DFT results

alpha-aluminium oxide, molybdenum at the aluminum position, charge +1, spin 1, about C1 symmetry, nucleus: Al with 6 O at 1.85 to 1.97 Å, 3.28 Å from the atom with the most spin
functional: HSE06
remark: the isotropic part lacks core polarization
principal ²⁷Al hyperfine value (smallest in size): 8.58 MHz
principal ²⁷Al hyperfine value (middle in size): 8.82 MHz
principal ²⁷Al hyperfine value (largest in size): 11.6 MHz

wurtzite aluminum nitride (P63mc, no. 186), missing aluminum atom paired with gallium at the aluminum position, charge 0, spin 3/2, about Cs symmetry, nucleus: Al with 4 N at 1.86 to 1.89 Å, 3.76 Å from the atom with the most spin, mean of 2 alike
functional: HSE06
remark: the isotropic part lacks core polarization
principal ²⁷Al hyperfine value (smallest in size): -7.40 MHz
principal ²⁷Al hyperfine value (middle in size): -8.68 MHz
principal ²⁷Al hyperfine value (largest in size): -8.76 MHz